Calculated properties

Formula  Theory  Shortest film–substrate distance [Å]  Interface dipole [eV]
Pna2_1 BeSiN2(100) with a P6_3/mmc La(0001) overlayer  r2SCAN+rVV10  2.37  -0.66
R-3m NaHoS2(10-14) with a P6/mmm YSi2(10-10) overlayer  r2SCAN+rVV10  2.76  0.94
I4_1/amd HfSiO4(101) with an I4/m Nb4N5(100) overlayer  r2SCAN+rVV10  2.02  -0.12
P2/c ScNbO4(010) with an I-42m V3S(101) overlayer  r2SCAN+rVV10  1.86  0.29